Simulation summary

Calculations on the reaction N-H* + Hf(NEtMe)4 → N-Hf(NEtMe)3* + HNEtMe (first ligand exchange) on (0001) surface of β-Si<sub>3</sub>N<sub>4</sub> covered by 6.0 NH<sub>2</sub> and 6.0 NH per nm² (1.50 nm² cell) with r2SCAN+rVV10 yield a length of the newly formed Hf-N bond in the product of 2.06 Å.
With LAK on r2SCAN geometries, we obtain for a Ga atom (bonded to 4 O; 2.67 Å from the defect) at an O vacancy (charge +2; the missing O was bonded to 1 In and 2 Ga; nearest metals Ga at 1.8 Å, In at 2.3 Å, Ga at 2.7 Å, Ga at 2.8 Å and In at 3.2 Å) in amorphous In-Ga-O with In:Ga = 1:1 (remark: such values missed their lab check; a learned potential made the glass; includes a lasting rearrangement of the glass) a quadrupole interaction constant C_Q of the ⁷¹Ga nucleus of -25.6 MHz.
With rev-vdW-DF2, we obtain for atomic N on Co(0001) an adsorbate net charge from Bader charge analysis of -0.86 e, a ΔΦ upon adsorption (1 adsorbate per 0.85 nm²) of 0.08 eV and a highest unscaled harmonic adsorbate frequency ω<sub>max</sub> of 540 1/cm.
Calculations on oxygen interstitial (O_i) in a-In-Ga-Zn-O with In:Ga:Zn = 1:4:1 (at a site where it rests at charge 0 as a peroxide ion, with O bonded to Ga at 1.90 Å, Zn at 2.00 Å, and O bonded to Ga at 2.00 Å, Ga at 2.18 Å, Fermi level at the conduction band minimum, against ½O2) with HSE (remark: a learned potential made the glass; not checked against measurements, and a related check on crystals missed; a single hole may be bound too weakly; one site in one model) yield a ΔE<sub>f</sub> (charge -1) of -0.44 eV.
Calculations on the removal of one fluorine atom from an isolated SeF<sub>5</sub> molecule to leave SeF<sub>4</sub> with B2GP-PLYP-D3(BJ)//ωB97X-D3(BJ) (remark: not checked against measurements) yield a bond dissociation energy at 0 K of 1.16 eV.
Calculations on the reaction Ir(MeCp)(chd)* + O* → Ir(MeCp)* + cyclo[CH(O)CHCH2CH2CHCH]* on Ir(211) (chd: 1,3-cyclohexadiene) with optB88-vdW//rev-vdW-DF2 (remark: the same calculation in rev-vdW-DF2 missed its lab check; a much lower path may exist; only an estimate, as no saddle converged) yield an activation barrier with respect to the separately adsorbed reactants of 2.72 eV.
Calculations on the (Cl<sub>Se</sub> + H<sub>i</sub>) complex in 2H-WSe<sub>2</sub> in No. 194 (2H polytype, at the measured lattice, charge 0) with r²SCAN yield a mean QTAIM charge q(Se) of 2 atoms 3.9 Å from the centre of the defect of -0.53 e, a mean QTAIM charge q(W) of 2 atoms 4.0 Å from the centre of the defect of 1.07 e, a mean QTAIM charge q(Se) of 2 atoms 4.6 Å from the centre of the defect of -0.56 e, a mean QTAIM charge q(Se) of 2 atoms 4.7 Å from the centre of the defect of -0.52 e and a QTAIM charge of a single W atom 5.1 Å away from the defect centre of 1.07 e.
Calculations on Si dangling bond back-bonded to two Si and one O near the HfO<sub>2</sub>/Si(001) interface (0.6 Å into the Si from interface 2, the lower (001) face of Si against HfO2, total charge 0, reaction: Si-H + H′2 → Si-H′ + HH′) with r²SCAN (remark: one path at one site in one model; the reactants have a lower arrangement; the products have a lower arrangement; the same calculation in HSE06 missed its lab check) yield a reaction energy ΔE<sub>r</sub> (E<sub>FS</sub> − E<sub>IS</sub>) of 0.32 eV.
With LAK on r2SCAN geometries, we obtain for a Ga atom (bonded to 4 O; 3.62 Å from the defect) at interstitial H (charge -1; as H on metal; nearest metals Zn at 1.6 Å, Zn at 1.7 Å, In at 3.2 Å, In at 3.4 Å and Zn at 3.4 Å) in a-InGaZnO<sub>4</sub> at a low density of 5.53 g/cm³ (remark: such values missed their lab check; a learned potential made the glass; usually not the lowest form at this charge) a quadrupole interaction constant C_Q of the ⁷¹Ga nucleus of 20.3 MHz.
With DD-r2SCAN, we obtain for Ti on Ge's site in diamond-cubic Ge in Fd-3m (in its lowest form at each charge) a relaxation volume in charge state 0 of 7.6 Å^3, a slope of the defect formation energy versus biaxial strain in the (001) plane (tensile positive) for charge state 0 of -46 meV/% and a strain coefficient of the formation energy for uniaxial stress along [110], tension positive, charge state q = 0 of -22 meV/%.
With transition-state theory on optB88-vdW//r2SCAN+rVV10, we obtain for MoCl5 adsorbed on a full inhibitor layer of butylphosphonic acid (bound by BuPO3H2 + OH* → PC4H10O3* + H2O; 4.7 per nm²), less one molecule per cell, on amorphous Ta2O5 with 4.7 OH per nm² (1.27 nm² cell) (remark: not checked against measurements; one patch of a glass that a learned potential made; the reference layer relaxed to a lower form; the slab has a lower form; with estimated vibrations) an Arrhenius activation energy of molecular desorption at 400 °C of 1.13 eV, a log10 k<sub>des</sub> (k<sub>des</sub> in s⁻¹) for desorption of the intact molecule at 250 °C of 6.0, a log10 k<sub>des</sub> (k<sub>des</sub> in s⁻¹) for desorption of the intact molecule at 400 °C of 8.4 and a log10 k<sub>des</sub> (k<sub>des</sub> in s⁻¹) for desorption of the intact molecule at 550 °C of 10.0.
With harmonic transition-state theory on RPBE//rev-vdW-DF2, we obtain for the reaction (Cp)* → CHCHCHCHCH* on Rh(111) precovered with 9.9 O per nm² (1.01 nm² cell) (remark: the layer rearranges into a higher form than its reference, and a lower one may exist; the search may have missed a lower arrangement of the layer) a base-10 logarithm of the forward reaction rate constant in s⁻¹ at 200 °C of -4.1, a base-10 logarithm of the forward reaction rate constant in s⁻¹ at 300 °C of -1.1, a base-10 logarithm of the forward reaction rate constant in s⁻¹ at 400 °C of 1.0 and a 300 °C reverse rate constant, log10(k/s⁻¹) of 12.7.
With r2SCAN+rVV10 on r2SCAN geometries, we obtain for an interstitial metal atom, Ir, in organosilicate low-k dielectric (SiCOH) with [CH3]/[Si] = 2/3 (charge 0, mean over cells' lowest sites) (remark: not checked against measurements; the glass is a bond-switching model) a solution energy with respect to elemental bulk Ir of 4.10 eV and an E<sub>sol</sub> vs. isolated Ir atom of -3.48 eV.
With optB88-vdW//rev-vdW-DF2, we obtain for the reaction 6 AlH3(N(CH3)3)(g) + 1/2 [ScBr3]2(g) → Al3Sc(s) + 3 AlBr(g) + 6 N(CH3)3(g) + 9 H2(g) (remark: this method missed its lab check, putting depositions too far uphill) an electronic energy change of the reaction, ΔE of 5.57 eV, a Gibbs free energy change at 200 °C for gaseous reactants and products each at 1 bar of -1.75 eV, a Gibbs free energy change at 300 °C for gaseous reactants and products each at 1 bar of -3.16 eV and a Gibbs free energy change at 400 °C for gaseous reactants and products each at 1 bar of -4.59 eV.
Calculations on the reaction [C4H9S]* + SiH3(NiPr2) → NiPr2* + [C4H9S]SiH3 (SiH3(NiPr2) = (diisopropylamino)silane) at a full inhibitor layer of butanethiol (bound by BuSH → C4H9S* + ½ H2; 5.9 per nm²) on clean (110) facet of Mo (1.54 nm² cell, gas at 10 Pa) with transition-state theory on r2SCAN+rVV10 (remark: not checked against measurements; from a constrained structure, not a true saddle; the final products' energy is unknown; with estimated vibrations) yield a log10 of the site-normalised net rate (s⁻¹) at 150 °C, parallel reactions not considered of -85.3, a log10 of the site-normalised net rate (s⁻¹) at 250 °C, parallel reactions not considered of -69.4 and a log10 of the site-normalised net rate (s⁻¹) at 350 °C, parallel reactions not considered of -58.5.
With r²SCAN, we obtain for a random zinc-blende Ga0.5In0.5As alloy a unit-cell edge length a of 5.887 Å, an average As-Ga nearest-neighbor distance of 2.478 Å and an average As-In nearest-neighbor distance of 2.626 Å.
Calculations on an O atom (bonded to 2 In, 1 Ga and 1 Zn; 3.94 Å from the defect) at interstitial H (charge -1; as H on metal; nearest metals In at 1.8 Å, In at 1.9 Å, Ga at 3.1 Å, Ga at 3.3 Å and In at 3.3 Å) in amorphous 10:1:1 indium-gallium-zinc oxide with HSE06 on r2SCAN geometries (remark: such values missed their lab check; a learned potential made the glass; usually not the lowest form at this charge; includes a lasting rearrangement of the glass) yield a ¹⁷O quadrupolar coupling constant C_Q of -3.06 MHz.
Calculations on the gas-phase reaction SnH3(NMe2) → SnH2 + HNMe2 with CCSD(T)//PBE0-D3(BJ) (remark: not checked against measurements) yield a single-step barrier height in enthalpy at 298 K of 180.7 kJ mol⁻¹.
Calculations on SiH<sub>3</sub>-OSiH<sub>3</sub> in water (before any attack on the bond shown by the dash) with B3LYP-D4/C-PCM yield a Si-O bond distance (bond to the leaving group) of 1.645 Å.
Calculations on off-center C on the Al site in Ni<sub>2</sub>Al<sub>3</sub> in No. 164 (the 2d Al site) with r2SCAN + defect scattering theory (remark: not checked against measurements) yield a Δρ<sub>0</sub>,avg/c in the dilute limit of 16.2 μΩ cm per at.%, a specific residual resistivity along the a axis (dilute limit) of 11.9 μΩ cm per at.% and a c-axis residual resistivity per atomic percent in the dilute limit of 25.0 μΩ cm per at.%.
With r2SCAN+rVV10, we obtain for the point defect W<sub>i</sub> in alpha-As<sub>2</sub>Te<sub>3</sub> in No. 12 (remark: this charge state isn't settled) a shortest W–Te bond length, q = +4 of 2.52 Å, a shortest W–As bond length, q = +1 of 2.54 Å and a shortest W–As bond length, q = 0 of 2.50 Å.
With optB88-vdW//r2SCAN+rVV10, we obtain for the reaction MoCl5 → MoCl4* + Cl* at a full inhibitor layer of 1,3-diisopropylimidazol-2-ylidene (bound by IiPr → C9H15N2* + ½ H2; 1.3 per nm²), less one molecule per cell, on clean (110) facet of W (1.48 nm² cell) (remark: not checked against measurements) a reaction energy from the separated reactants to the adsorbed products of -6.32 eV.
With r²SCAN, we obtain for an In atom (bonded to 6 O; to 5 O without the defect; 2.95 Å from the defect) at interstitial H (charge -1; as a hydroxyl; nearest metals In at 2.7 Å, In at 2.9 Å, In at 2.9 Å, In at 3.0 Å and In at 3.2 Å) in amorphous In2O3 (remark: such values missed their lab check, which had only other elements; a learned potential made the glass; the structure isn't a minimum in HSE06; it may ionize in a larger cell; metals trap two of the electrons, and in HSE06 such forms are almost never as stable as charge +1; includes a lasting rearrangement of the glass) a C_Q (e²qQ/h) of ¹¹⁵In of -126 MHz and an asymmetry η<sub>Q</sub> of the quadrupole coupling tensor of 0.49.
Calculations on the reaction Si2H6(g) + H* → Si2H5* + H2(g) (exchange with a surface group; the molecule's Si atom gives one of its own H atoms to the leaving group, and takes the surface's) at a surface Si atom on H-Si(111) surface (1.15 nm² cell) with HSE06-D3(BJ)//r2SCAN+rVV10 with a CCSD(T) cluster correction (remark: not checked against measurements) yield an initial-state adsorption energy ΔE<sub>ads</sub> (negative if energetically favourable) of -0.29 eV, an overall reaction energy ΔE (isolated reactants → isolated products) of -0.35 eV, a relative energy of the adsorbed product state before desorption (separated reactants = 0) of -0.40 eV and a desorption energy of the gas-phase product of 0.05 eV.